1. oxygen vacancy in amorphous mixed In–Ga oxide, metal ratio In:Ga = 2:1, number of atoms: 180, sample index: 1: HISS (remark: a learned potential made the glass; not checked against measurements) activation energy for long-range migration out of the deepest trap site, charge +2 1.38 eV